Calculated properties

Compound; Space group; Method; Remark; Result
Ti2VZnC; No. 123; DFT (r2SCAN); With all its spins parallel, the crystal lies 5.6 meV per spin above this order in r2SCAN, which is far more than in the model. So its spins don't follow the model, and none of these values can be relied on; avg. spin mag. moment per V (own + induced) 1.43 Bohr magnetons
sarrabusite (Pb5Cu(SeO3)4Cl4); -; r2SCAN+U; -; avg. spin mag. moment per Cu (own + induced) 1 Bohr magnetons